Calculated properties

## hexagonal ZnO (P63mc) with Nb substituting for 6.25% of the Zn atoms (2.6×10²¹ cm⁻³), neutral dopants in a periodic supercell, undoped r2SCAN lattice parameters
r²SCAN results
remark: the same calculation in HSE06 missed its lab check
spin-orbit correction to the optical effective mass m*_opt in a rigid-band model of the pristine host at equal electron density: 0.0 %

## gaseous Ta(O)H(OiPr)2⁻, doublet, anion of: hydridodiisopropoxooxotantalum
ωB97X-D3(BJ) results
remark: the ion is at best metastable
shortest Ta–O bond length (central atom to ligand): 1.758 Å
maximum Ta–O distance (central atom to ligand): 2.011 Å
Ta–H distance (center to ligand): 1.836 Å
smallest angle between Ta–H and Ta–O bonds at the same Ta atom: 88 degrees
maximum H-Ta-O angle: 129 degrees
narrowest O–Ta–O angle: 103 degrees

## alpha-Al2O3, carbon interstitial defect, spin-polarized, total moment 0 μB at charge state +2 and 1 μB at charge state +1, not the lowest-energy structure but a metastable one at charge state +2
DD-r2SCAN results
remark: the same atoms are lower as another defect; one charge is never the lowest (negative U); from an extrapolated curve; such values missed their lab check
Franck–Condon shift dFC in charge state +1, from the geometry of charge state +2: 5.56 eV
SHR in charge state +1, from the geometry of charge state +2: 92

## Y2Al [Pnma, no. 62], geometry optimized at the r²SCAN level, axis convention b < a < c
PBEsol results
resistivity–mean free path product for transport along a, constant-λ approximation: 24.5 ×10⁻¹⁶ Ω m²
product of bulk resistivity and electron mean free path for current along b, with constant mean free path: 29.5 ×10⁻¹⁶ Ω m²
product of bulk resistivity and electron mean free path for current along c, with constant mean free path: 20.9 ×10⁻¹⁶ Ω m²
resistivity-mean free path product ρλ in the constant-λ approximation (from the orientationally averaged conductivity): 24.5 ×10⁻¹⁶ Ω m²